Computed values

Within MACE-MPA-0 (machine-learned potential), trigonal Cd4Sn2SeTe5 [P3m1] is found to have a lowest optical phonon at the zone centre (negative if imaginary) of 11.28 cm⁻¹. orthorhombic Ba3Fe2CuO8 [Pmmm] was studied in r²SCAN, where its density of states within about 0.4 eV of the Fermi level equals 0.170 states/eV per atom, its spin polarisation near the Fermi level equals 23.44 % and its largest spin moment on one atom equals 3.513 μB. Within r²SCAN-L, orthorhombic ZrTi5AlP2 [Amm2] (lattice fixed to that of ZrTi5AlAs2) is found to have a density of states within about 0.2 eV of the Fermi level of 0.498 states/eV per atom. Within GGA-PBEsol, cubic Y2PdAg [Fm-3m] is found to have a lowest optical phonon at the zone centre (negative if imaginary) of 58.21 cm⁻¹. monoclinic Cu4ScInAl2S4Se4 [C2] was studied in DFT-LDA, where its calculated smallest direct gap equals 1.017 eV. Within r²SCAN, K2BaCd2S4 [C2/m] (remark: doubtful) is found to have a hole mass (harmonic mean over directions) of 1.173 m_e. monoclinic CrPt5 [Pm] was studied in HSE, where its volume equals 15 Å³/atom. rhombohedral CaLa2SnO6 [R-3] was studied in SCAN, where its hole mass (harmonic mean over directions) equals 1.320 m_e. monoclinic Co3Pt2Cu [C2/m] was studied in vdW-DF-cx, where its magnetic moment equals 1.0 μB/atom. Within GGA-PBEsol, PtZn8 [I4/mmm] is found to have a volume of 14 Å³/atom. tetragonal MoTlOF2 [P4/mmm] (ordered P4/mmm structure) was studied in HSEsol, where its largest spin moment on one atom equals 0.005 μB. Within TASK, orthorhombic KAgO2 [Pmmm] (biaxial ε∥ = -1%, (001) plane) is found to have an electron effective mass of 1.03 m_e.